Computed values

[r²SCAN] NaCrO4 (Cmcm, orthorhombic): crystallographic density Dx = 2.39 g/cc, energy relative to competing phases = 240 meV per atom, cohesion energy = 4.21 eV per atom
[r²SCAN+U] SrFe2O4 (R32): crystallographic density Dx = 3.05 g/cc, energy relative to competing phases = 232 meV per atom
[GGA-PBE] TmPdGe (Pnma, orthorhombic): crystallographic density Dx = 10.06 g/cc, energy relative to competing phases = 12 meV per atom, total density of states (TDOS) at EF = 0.45 per eV per atom
[r²SCAN+U] Cs3MnCl5 (I4/mcm): crystallographic density Dx = 3.28 g/cc, energy relative to competing phases = 6 meV per atom; vs experiment: density = 3.35 g/cm³ (Cs3CoCl5 type, directly measured)
[r²SCAN] Ba3Er4O9 (P3): crystallographic density Dx = 7.50 g/cc, energy relative to competing phases = 102 meV per atom
[r²SCAN] Gd2Pt2BiSb (P-4m2, tetragonal): crystallographic density Dx = 11.50 g/cc, energy relative to competing phases = 2 meV per atom, cohesion energy = 5.25 eV per atom, total density of states (TDOS) at EF = 0.00 per eV per atom
[r²SCAN] LiCuF4 (I4/mcm, tetragonal): crystallographic density Dx = 3.88 g/cc, energy relative to competing phases = 91 meV per atom, cohesion energy = 3.60 eV per atom
[r²SCAN] KCuGaF6 (P4/nmm, tetragonal): crystallographic density Dx = 3.87 g/cc, energy relative to competing phases = 36 meV per atom, cohesion energy = 4.02 eV per atom
[PBE+U] Cr2VF6 (C2, monoclinic): crystallographic density Dx = 3.70 g/cc
[r²SCAN] Li4CrS2Br3 (P-3m1): crystallographic density Dx = 3.52 g/cc, energy relative to competing phases = 38 meV per atom, cohesion energy = 3.50 eV per atom
[r²SCAN+rVV10] Li2Zn(CO3)2 (R-3, rhombohedral): crystallographic density Dx = 3.38 g/cc, energy relative to competing phases = 17 meV per atom, cohesion energy = 5.24 eV per atom
[r²SCAN+U] Cs3V2Br9 (P6_3/mmc, hexagonal): crystallographic density Dx = 4.19 g/cc, energy relative to competing phases = -48 meV per atom